First-principles data

Ca2RuNiGe2 (P-4m2), Co substituting for Ru, 1 in 4 / hybrid DFT (HSE06) / DOS near E$_{F}$ (about ±0.4 eV) 0.404 states/eV per atom / DOS spin polarization near E$_{F}$ 5.33 % / total spin moment m$_{s}$ of the cell 2.827 μB / maximum spin magnetic moment on a single atom 1.863 μB